Mg8Pt2Si (Immm) by r2SCAN meta-GGA → λ at the reflectance dip 580 nm, R_min at the reflectivity dip 54 %
ScNiIr intermetallic (Imma, no. 74) by r2SCAN meta-GGA → Vzz at the Sc nucleus -1.16 ×10²¹ V/m², (Vxx − Vyy)/Vzz at the Sc site 0.82, magnitude of CQ(Sc) 6.17 MHz, highest nuclear quadrupole resonance frequency of scandium 1.23 MHz, Vzz at the Ni nucleus -2.58 ×10²¹ V/m², (Vxx − Vyy)/Vzz at the Ni site 0.02
CsHfCl14 (P1) by r²SCAN+rVV10 → hole effective mass parallel to the layers 11 m₀, hole density-of-states effective mass 11 m₀, VB effective density of states at room temperature 9.1e+20 per cm³, VB1–VB2 splitting in the spin channel of the VBM 0.03 eV, absolute energy difference between the majority- and minority-spin VBMs 0.01 eV
Cs2Na2B10O17 (C2/c, no. 15) by r2SCAN meta-GGA → magnitude of CQ(Na) 3.29 MHz, highest nuclear quadrupole resonance frequency of sodium 1.79 MHz